According to transition-state theory on rev-vdW-DF2//r2SCAN+rVV10, the reaction PhPO3H2 → C6H6O3P* + H* (by O-H scission, with the H going to the surface's N; PhPO3H2 = phenylphosphonic acid) on bare TiN(100) (1.16 nm² cell, gas at 10 Pa) (remark: this method missed its lab check on sticking probabilities; an upper limit; no saddle was found) has a log10 of the reaction probability per collision (250 °C) of 0.0.

According to transition-state theory with Eckart tunneling on ωB97M-V//ωB97X-D3(BJ), the reaction WF6(g) + SiHCl3(g) → W(SiCl3)F5(g) + HF(g) (remark: not checked against measurements) has a log10 of the reaction probability per collision (100 °C, high-pressure limit) of -37.6, a log10 of the reaction probability per collision (200 °C, high-pressure limit) of -30.7, a log10 of the reaction probability per collision (300 °C, high-pressure limit) of -26.2 and a log10 of the reaction probability per collision (400 °C, high-pressure limit) of -23.0.

According to transition-state theory on rev-vdW-DF2//r2SCAN+rVV10, the reaction RuEt(CO)2* + H2 → RuH(CO)2* + C2H6 (with further changes of bonds) on Si(100)-(2×1), with one H on each dimer atom, carrying the product of Si-H* + RuCpEt(CO)2 → Si-RuEt(CO)2* + CpH (1.18 nm² cell, gas at 10 Pa) (remark: not checked against measurements; a lower path may exist) has a log10 of the reaction probability per collision (250 °C) of -3.2.

At the transition-state theory with Eckart tunneling on ωB97M-V//ωB97X-D3(BJ) level, the gas-phase reaction H2O + SiH(OSiH3)3 → H2 + Si(OH)(OSiH3)3 (second reactant: a molecular model of a hydride; surface modeled: silica) (remark: not checked against measurements) shows a log10 of the reaction probability per collision (100 °C, high-pressure limit) of -23.3, a log10 of the reaction probability per collision (200 °C, high-pressure limit) of -19.4, a log10 of the reaction probability per collision (300 °C, high-pressure limit) of -16.8 and a log10 of the reaction probability per collision (400 °C, high-pressure limit) of -14.9.

At the transition-state theory with Eckart tunneling on ωB97M-V//ωB97X-D3(BJ) level, the gas-phase silylation TiCpCl3 + SiH4 → Ti(SiH3)Cl3 + CpH (remark: not checked against measurements) shows a log10 of the reaction probability per collision (100 °C, high-pressure limit) of -42.7, a log10 of the reaction probability per collision (200 °C, high-pressure limit) of -34.7, a log10 of the reaction probability per collision (300 °C, high-pressure limit) of -29.4 and a log10 of the reaction probability per collision (400 °C, high-pressure limit) of -25.7.

At the transition-state theory on r2SCAN+rVV10 level, the reaction MoO2Cl2 → MoO2Cl* + Cl* at a full inhibitor layer of pyridine (bound by pyridine → pyridine*; 2.5 per nm²), less one molecule per cell, on clean (0001) surface of ruthenium (cell footprint 1.57 nm², gas pressure set to 10 Pa) (remark: not checked against measurements; an upper limit; with estimated vibrations) shows a log10 of the reaction probability per collision (400 °C) of 0.0.

At the transition-state theory with Eckart tunneling on ωB97M-V//ωB97X-D3(BJ) level, the gas-phase reaction Ru(tmm)(CO)2 + Si(OH)3(Si(OH)3) → Ru(Si(OH)3)2(tmm)(CO)2 (second reactant: a molecular model of an oxygen vacancy, which is an Si-Si bond; surface modeled: silica; tmm: trimethylenemethane) (remark: not checked against measurements; overstated, as the saddle lies below the reactants) shows a log10 of the reaction probability per collision (100 °C, high-pressure limit) of -3.6, a log10 of the reaction probability per collision (200 °C, high-pressure limit) of -4.4, a log10 of the reaction probability per collision (300 °C, high-pressure limit) of -4.9 and a log10 of the reaction probability per collision (400 °C, high-pressure limit) of -5.3.

At the transition-state theory on HSE06-D3(BJ)//r2SCAN+rVV10 level, the reaction O-H* + MoOCl4 → O-MoOCl3* + HCl at a full inhibitor layer of bis(dimethylamino)dimethylsilane (bound by SiMe2(NMe2)2 + H* → SiC4H12N* + C2H7N; 1.8 per nm²) on non-crystalline Al2O3 with 7.2 surface OH groups per square nanometer (cell footprint 1.11 nm², gas pressure set to 10 Pa) (remark: not checked against measurements; from a constrained structure, not a true saddle; one patch of a glass that a learned potential made; the products lie above the transition state; the slab has a lower form; with estimated vibrations) shows a log10 of the reaction probability per collision (400 °C) of 0.0.

At the transition-state theory with Eckart tunneling on ωB97M-V//ωB97X-D3(BJ) level, the gas-phase oxidative addition of SiH2Cl2 to Rh(CH2CHCH2)(CO)2 to form RhH(CH2CHCH2)(SiHCl2)(CO)2 (remark: this method missed its lab check on rates; part of the path wasn't followed, so the barrier may be higher; a lower saddle may exist; overstated, as the saddle lies below the reactants; may be far slower at low pressure) shows a log10 of the reaction probability per collision (100 °C, high-pressure limit) of -6.5, a log10 of the reaction probability per collision (200 °C, high-pressure limit) of -6.5, a log10 of the reaction probability per collision (300 °C, high-pressure limit) of -6.4 and a log10 of the reaction probability per collision (400 °C, high-pressure limit) of -6.4.

At the transition-state theory with Eckart tunneling on ωB97M-V//ωB97X-D3(BJ) level, the formation of ZrCl3 and CH3Cl from ZrCl4 and CH3 via gas-phase abstraction (remark: not checked against measurements) shows a log10 of the reaction probability per collision (100 °C, high-pressure limit) of -16.8, a log10 of the reaction probability per collision (200 °C, high-pressure limit) of -14.0, a log10 of the reaction probability per collision (300 °C, high-pressure limit) of -12.1 and a log10 of the reaction probability per collision (400 °C, high-pressure limit) of -10.8.

At the transition-state theory with Eckart tunneling on ωB97M-V//ωB97X-D3(BJ) level, the gas-phase protolysis Si(CH3)3(N(CH3)2) + HI → SiI(CH3)2(N(CH3)2) + CH4 (remark: this method missed its lab check on rates) shows a log10 of the reaction probability per collision (100 °C, high-pressure limit) of -20.0, a log10 of the reaction probability per collision (200 °C, high-pressure limit) of -16.8, a log10 of the reaction probability per collision (300 °C, high-pressure limit) of -14.7 and a log10 of the reaction probability per collision (400 °C, high-pressure limit) of -13.2.

At the transition-state theory with Eckart tunneling on ωB97M-V//ωB97X-D3(BJ) level, gas-phase ligand exchange between NbCl5 and SiH(CH3)3 to form NbHCl4 and SiCl(CH3)3 (remark: not checked against measurements) shows a log10 of the reaction probability per collision (100 °C, high-pressure limit) of -11.1, a log10 of the reaction probability per collision (200 °C, high-pressure limit) of -10.0, a log10 of the reaction probability per collision (300 °C, high-pressure limit) of -9.2 and a log10 of the reaction probability per collision (400 °C, high-pressure limit) of -8.6.

At the transition-state theory on optB88-vdW//r2SCAN+rVV10 level, the reaction O-H* + HfCp(NMe2)3 → O-Hf(C5H5)(NMe2)2* + HNMe2 (HfCp(NMe2)3 = (cyclopentadienyl)tris(dimethylamido)hafnium) on non-crystalline Ta2O5 with 4.7 surface OH groups per square nanometer (cell footprint 1.27 nm², gas pressure set to 10 Pa) (remark: r2SCAN+rVV10 missed its lab check on sticking probabilities; an upper limit; no saddle was found; one patch of a glass that a learned potential made; the slab has a lower form) shows a log10 of the reaction probability per collision (250 °C) of 0.0.

At the transition-state theory with Eckart tunneling on ωB97M-V//ωB97X-D3(BJ) level, the gas-phase silylation Ru(EtCp)(dmpd) + SiH4 → Ru(EtCp)(SiH3) + Hdmpd (Hdmpd: 2,4-dimethyl-1,3-pentadiene, dmpd: 2,4-dimethylpentadienyl) (remark: not checked against measurements; in ωB97M-V at 300 °C it's limited by the products' separation, so only an upper bound) shows a log10 of the reaction probability per collision (100 °C, high-pressure limit) of -25.8, a log10 of the reaction probability per collision (200 °C, high-pressure limit) of -19.4, a log10 of the reaction probability per collision (300 °C, high-pressure limit) of -15.3 and a log10 of the reaction probability per collision (400 °C, high-pressure limit) of -12.4.

At the transition-state theory with Eckart tunneling on ωB97M-V//ωB97X-D3(BJ) level, the gas-phase ligand exchange TiF4 + Si2H6 → TiHF3 + SiH3SiH2F (remark: not checked against measurements) shows a log10 of the reaction probability per collision (100 °C, high-pressure limit) of -19.6, a log10 of the reaction probability per collision (200 °C, high-pressure limit) of -16.4, a log10 of the reaction probability per collision (300 °C, high-pressure limit) of -14.3 and a log10 of the reaction probability per collision (400 °C, high-pressure limit) of -12.8.

According to transition-state theory with Eckart tunneling on ωB97M-V//ωB97X-D3(BJ), the homogeneous gas reaction WOF4 + BH3 → WH(BH2O)F4 (addition route) (remark: not checked against measurements; overstated, as the saddle lies below the reactants; may be far slower at low pressure) has a log10 of the reaction probability per collision (100 °C, high-pressure limit) of -4.2, a log10 of the reaction probability per collision (200 °C, high-pressure limit) of -4.1, a log10 of the reaction probability per collision (300 °C, high-pressure limit) of -4.1 and a log10 of the reaction probability per collision (400 °C, high-pressure limit) of -4.0.

According to transition-state theory with Eckart tunneling on ωB97M-V//ωB97X-D3(BJ), gas-phase ligand exchange between MoO2Br2 and Si2H6 to form MoH(O)2Br and SiH3SiH2Br (remark: not checked against measurements) has a log10 of the reaction probability per collision (100 °C, high-pressure limit) of -20.6, a log10 of the reaction probability per collision (200 °C, high-pressure limit) of -17.3, a log10 of the reaction probability per collision (300 °C, high-pressure limit) of -15.2 and a log10 of the reaction probability per collision (400 °C, high-pressure limit) of -13.7.

According to transition-state theory with Eckart tunneling on ωB97M-V//ωB97X-D3(BJ), the gas-phase reaction MoO2Br2 + C6H5OH → MoO2(OC6H5)Br + HBr (second reactant: a molecular model of a phenolic hydroxyl; surface modeled: an oxidised carbon mask, or a resist) (remark: not checked against measurements) has a log10 of the reaction probability per collision (100 °C, high-pressure limit) of -12.5, a log10 of the reaction probability per collision (200 °C, high-pressure limit) of -11.2, a log10 of the reaction probability per collision (300 °C, high-pressure limit) of -10.3 and a log10 of the reaction probability per collision (400 °C, high-pressure limit) of -9.7.

According to transition-state theory with Eckart tunneling on ωB97M-V//ωB97X-D3(BJ), the gas-phase abstraction Ru(EtCp)(dmpd) + OH → Ru(cyclo[C(CH2CH2)CHCHCHCH])(dmpd) + H2O (dmpd: 2,4-dimethylpentadienyl) (remark: not checked against measurements; overstated, as the saddle lies below the reactants; the pair may be trapped as a complex) has a log10 of the reaction probability per collision (100 °C, high-pressure limit) of -2.6, a log10 of the reaction probability per collision (200 °C, high-pressure limit) of -3.0, a log10 of the reaction probability per collision (300 °C, high-pressure limit) of -3.2 and a log10 of the reaction probability per collision (400 °C, high-pressure limit) of -3.4.

At the transition-state theory with Eckart tunneling on ωB97M-V//ωB97X-D3(BJ) level, the formation of NbF4 and CH3F from NbF5 and CH3 via gas-phase abstraction (remark: not checked against measurements) shows a log10 of the reaction probability per collision (100 °C, high-pressure limit) of -17.7, a log10 of the reaction probability per collision (200 °C, high-pressure limit) of -14.7, a log10 of the reaction probability per collision (300 °C, high-pressure limit) of -12.8 and a log10 of the reaction probability per collision (400 °C, high-pressure limit) of -11.4.

According to transition-state theory with Eckart tunneling on ωB97M-V//ωB97X-D3(BJ), the gas-phase ligand exchange Pt(CH3)2(cod) + Si2H6 → PtH(CH3)(cod) + CH3SiH2SiH3 (cod: 1,5-cyclooctadiene) (remark: not checked against measurements; part of the path wasn't followed, so the barrier may be higher) has a log10 of the reaction probability per collision (100 °C, high-pressure limit) of -13.9, a log10 of the reaction probability per collision (200 °C, high-pressure limit) of -12.3, a log10 of the reaction probability per collision (300 °C, high-pressure limit) of -11.3 and a log10 of the reaction probability per collision (400 °C, high-pressure limit) of -10.5.

According to transition-state theory on r2SCAN+rVV10, the reaction HfCp(NMe2)3 → C11H22HfN3* + H* (by C-H scission; HfCp(NMe2)3 = (cyclopentadienyl)tris(dimethylamido)hafnium) at a full inhibitor layer of CF3COOH (bound by CF3COOH → C2OF3* + O* + ½ H2; 3.4 per nm²) on clean (110) surface of tungsten (cell footprint 1.48 nm², gas pressure set to 10 Pa) (remark: not checked against measurements; with estimated vibrations) has a log10 of the reaction probability per collision (250 °C) of 0.0.

According to transition-state theory with Eckart tunneling on ωB97M-V//ωB97X-D3(BJ), the gas-phase reaction Mo(MeCp)(CO)2(NO) + Si(OH)(NH2)3 → Mo(OSi(NH2)3)(CO)2(NO) + MeCpH (second reactant: a molecular model of a silanol on nitride; surface modeled: silicon nitride; MeCpH: 1-methylcyclopentadiene) (remark: not checked against measurements; another of the model's groups binds in the highest saddle, which may lie too low; part of the path wasn't followed, so the barrier may be higher) has a log10 of the reaction probability per collision (100 °C, high-pressure limit) of -17.6, a log10 of the reaction probability per collision (200 °C, high-pressure limit) of -15.6, a log10 of the reaction probability per collision (300 °C, high-pressure limit) of -14.3 and a log10 of the reaction probability per collision (400 °C, high-pressure limit) of -13.3.

At the transition-state theory with Eckart tunneling on ωB97M-V//ωB97X-D3(BJ) level, the gas-phase oxidative addition Pt(CH3)2(CO)2 + HCl → PtH(CH3)2Cl(CO)2 (remark: this method missed its lab check on rates; may be far slower at low pressure) shows a log10 of the reaction probability per collision (100 °C, high-pressure limit) of -27.9, a log10 of the reaction probability per collision (200 °C, high-pressure limit) of -22.9, a log10 of the reaction probability per collision (300 °C, high-pressure limit) of -19.6 and a log10 of the reaction probability per collision (400 °C, high-pressure limit) of -17.2.

According to transition-state theory with Eckart tunneling on ωB97M-V//ωB97X-D3(BJ), gas-phase ligand exchange between Rh(CH2CHCH2)(CO)2 and SiH2Cl2 to form RhCl(CO)2 and SiH2ClCH2CHCH2 (remark: not checked against measurements) has a log10 of the reaction probability per collision (100 °C, high-pressure limit) of -19.6, a log10 of the reaction probability per collision (200 °C, high-pressure limit) of -16.7, a log10 of the reaction probability per collision (300 °C, high-pressure limit) of -14.9 and a log10 of the reaction probability per collision (400 °C, high-pressure limit) of -13.6.

At the transition-state theory with Eckart tunneling on ωB97M-V//ωB97X-D3(BJ) level, the gas-phase reaction Hf(CH3O)3Cp + Si(OH)(CH3)(OSiH3)2 → Hf(OSi(CH3)(OSiH3)2)(CH3O)2Cp + CH3OH (second reactant: a molecular model of a silanol beside a methyl; surface modeled: a low-k organosilicate) (remark: not checked against measurements; overstated, as the saddle lies below the reactants) shows a log10 of the reaction probability per collision (100 °C, high-pressure limit) of -2.8, a log10 of the reaction probability per collision (200 °C, high-pressure limit) of -4.2, a log10 of the reaction probability per collision (300 °C, high-pressure limit) of -5.1 and a log10 of the reaction probability per collision (400 °C, high-pressure limit) of -5.6.

At the transition-state theory with Eckart tunneling on ωB97M-V//ωB97X-D3(BJ) level, the gas-phase abstraction Ir(EtCp)(chd) + CH3 → Ir(cyclo[C(CH2CH2)CHCHCHCH])(chd) + CH4 (chd: 1,3-cyclohexadiene) (remark: not checked against measurements) shows a log10 of the reaction probability per collision (100 °C, high-pressure limit) of -11.3, a log10 of the reaction probability per collision (200 °C, high-pressure limit) of -10.0, a log10 of the reaction probability per collision (300 °C, high-pressure limit) of -9.1 and a log10 of the reaction probability per collision (400 °C, high-pressure limit) of -8.4.

At the transition-state theory with Eckart tunneling on ωB97M-V//ωB97X-D3(BJ) level, the reaction Hf(CH3O)4(g) + SiH4(g) → Hf(CH3O)3(SiH3)(g) + CH3OH(g) (remark: not checked against measurements) shows a log10 of the reaction probability per collision (100 °C, high-pressure limit) of -24.4, a log10 of the reaction probability per collision (200 °C, high-pressure limit) of -19.7, a log10 of the reaction probability per collision (300 °C, high-pressure limit) of -16.7 and a log10 of the reaction probability per collision (400 °C, high-pressure limit) of -14.5.

According to transition-state theory with Eckart tunneling on ωB97M-V//ωB97X-D3(BJ), gas-phase ligand exchange between RhCl(CO)2 and Si2H6 to form RhH(CO)2 and SiH3SiH2Cl (remark: not checked against measurements; one step's saddle wasn't found in DFT; overstated, as the saddle lies below the reactants; the pair may be trapped as a complex) has a log10 of the reaction probability per collision (100 °C, high-pressure limit) of 0.0, a log10 of the reaction probability per collision (200 °C, high-pressure limit) of -0.2, a log10 of the reaction probability per collision (300 °C, high-pressure limit) of -0.8 and a log10 of the reaction probability per collision (400 °C, high-pressure limit) of -1.4.

According to transition-state theory on r2SCAN+rVV10, the reaction O-H* + Ru(EtCp)2 → O-Ru(EtCp)* + EtCpH (Ru(EtCp)2 = bis(ethylcyclopentadienyl)ruthenium) at a full inhibitor layer of (dimethylamino)trimethylsilane (bound by SiMe3(NMe2) + H* → SiC3H9* + C2H7N; 2.7 per nm²), less one molecule per cell, on model native oxide of W: a-WO3, 4.1 OH nm⁻² (cell footprint 1.46 nm², gas pressure set to 10 Pa) (remark: not checked against measurements; no saddle was found; one patch of a glass that a learned potential made; the products lie above the transition state; with estimated vibrations) has a log10 of the reaction probability per collision (250 °C) of -23.8.

According to transition-state theory on HSE06-D3(BJ)//r2SCAN+rVV10, the reaction O-H* + ZrCl4 → O-ZrCl3* + HCl on non-crystalline HfO2 with 6.7 surface OH groups per square nanometer (cell footprint 1.19 nm², gas pressure set to 10 Pa) (remark: r2SCAN+rVV10 missed its lab check on sticking probabilities; one patch of a glass that a learned potential made; with estimated vibrations) has a log10 of the reaction probability per collision (250 °C) of 0.0.

At the transition-state theory on r2SCAN+rVV10 level, the reaction OH* + aniline → NHPh* + H2O on hydroxylated wurtzite ZnO(0001) (5.6 bridging OH/nm²) (cell footprint 1.08 nm², gas pressure set to 10 Pa) (remark: this method missed its lab check on sticking probabilities; no saddle was found; the polar slab has an unscreened field) shows a log10 of the reaction probability per collision (250 °C) of 0.0.